According to r²SCAN+rVV10, rhombohedral Sc₂SiS (space group R3̄m, no. 166) has a near-Fermi-level density of states (DOS, window half-width ≈ 0.2 eV) of 0.273 states/eV per atom and an average vF of 4.832 10⁵ m/s.
According to optPBE-vdW, the point defect Bi_Te in orthorhombic HgK₂Te₂ (space group Ibam, no. 72) (1 of 12 replaced) (remark: doubtful: it includes the strain energy of another functional's geometry) has a substitution energy of 1.64 eV.
According to r²SCAN, trigonal Al₆Cu₂Ru (112̄0) (space group P3̄m1, no. 164) (8.1 Å slab) has a vacuum work function of 4.53 eV.
According to GGA-PBEsol, Sr2SiGeH12 (space group R-3m) has an average electronic part of the relative permittivity of 5.479 and a n_avg (long-wavelength limit, mean over directions) of 2.341.
According to GGA-PBEsol, orthorhombic WMoU₂B₈ (space group Amm2, no. 38) has a volumetric mass density of 11.40 g/cm³, an average nearest-neighbor distance of 1.982 angstrom, a cell length a of 3.611 angstrom, a lattice constant b of 9.308 angstrom, a lattice parameter c of 7.298 angstrom and a mean nearest-neighbour (NN) distance of molybdenum for a coordination number of 11 of 2.394 angstrom.
According to r²SCAN, a neutral N interstitial in Be2Hf (space group P6/mmm) (36-atom cell) has a near-Fermi-level density of states (DOS, window half-width ≈ 0.4 eV) of 0.461 states/eV per atom.
According to DD-RSH-CAM, the neutral point defect V_O (site 1 of 3) in monoclinic BaO₆Br₂ (space group C2/c, no. 15) (36 atoms per supercell) has a calculated widest band gap in the vicinity of the Fermi level of 6.611 eV and a calculated E_LUMO − E_HOMO of 6.611 eV.
At the PET-MAD-S 1.6 (machine-learned potential) level, half-Heusler RhTiSb (space group F4̄3m, no. 216) shows a G_VRH of 64.51 GPa, an isotropic Young's modulus in the Voigt–Reuss–Hill (VRH) scheme of 168.3 GPa, an elastic stiffness c11 of 221.9 GPa, an elastic stiffness c12 of 104.0 GPa, an elastic stiffness c44 of 68.49 GPa and a ν_VRH of 0.304.